First-principles data

formula, space group, system, theory, remark, surface energy γ [J/m²]
hexagonal Ca3Mg4, P6_3/m, "(0001)-oriented surface, 8.2 Å slab", DFT-PBEsol, -, 0.58
monoclinic MgRuGa2, P2_1/c, "(010)-oriented surface, 11.1 Å slab", DFT-r2SCAN, -, 1.64
hexagonal Co2PdNi, P-6m2, "(11-20)-oriented surface, 6.4 Å slab", vdW-DF2, doubtful: it includes the strain energy of another functional's geometry, 1.40
NiAs-type titanium monoselenide, -, "(11-20)-oriented surface, 10.1 Å slab", DFT (LDA), doubtful: it includes the strain energy of another functional's geometry, 1.30
SrCu, R-3m, "(11-20) surface, 8.5 Å film", PET-MAD-S 1.6 (machine-learned potential), -, 0.68
monoclinic TiSi3C4, Cm, "(010)-oriented surface, 6.3 Å slab", DFT-r2SCAN, -, 2.26
tetragonal NiGe4, P4/nbm, "(101)-oriented surface, 3.8 Å slab", SevenNet-0 (machine-learned potential), -, 0.44
rhombohedral ordered AlP0.2Sb0.8, R3m, "(11-20)-oriented surface, 8.5 Å slab", N12, doubtful: it includes the strain energy of another functional's geometry, 0.51
BaSrTe2, P4/mmm, "(110) surface, 10.2 Å film", MS0, -, 0.28
tetragonal DyMn2Ge2, I4/mmm, "(100)-oriented surface, 7.8 Å slab", PET-OMat-S (machine-learned potential), -, 1.60
Ti3Ru2Pt, P4/mmm, "(110) surface, 6.6 Å film", vdW-DF2, doubtful: it includes the strain energy of another functional's geometry, 1.49
CrB-type strontium monogermanide, -, "(001)-oriented surface, 18.6 Å slab", DFT-PBEsol, -, 0.64
Pt3Cu, P4/mmm, "(110) surface, 9.7 Å film", DFT-r2SCAN, -, 2.06
rhombohedral Mg2Sc2Ag3, R-3m, "(0001)-oriented surface, 14.2 Å slab", DFT-HSE06, doubtful: it includes the strain energy of another functional's geometry, 0.79
tetragonal Sc3Pd2Cu, P4/mmm, "(110)-oriented surface, 9.2 Å slab", TM, doubtful: it includes the strain energy of another functional's geometry, 1.53
rhombohedral Sc2CSe, R3m, "(11-20)-oriented surface, 5.6 Å slab", DFT (LDA), -, 0.94